Simulation summary

[Sr(OH)(H2O)7]⁺ in aqueous solution, distorted square antiprismatic, singlet / ωB97M-V/SMD//B3LYP-D4 with no outer waters / HOMO energy: -10.048 eV / LUMO energy (may be a diffuse state): 0.330 eV / continuum solvation energy: -336.2 kJ/mol / dipole moment (about the center of mass): 9.95 D
gaseous MoI⁻, septet, anion of: molybdenum monoiodide / PBE0-D3(BJ)//ωB97X-D3(BJ) (remark: the quintet is spin-contaminated, so the true gap may differ much) / electronic energy of the quintet relative to the septet: 0.55 eV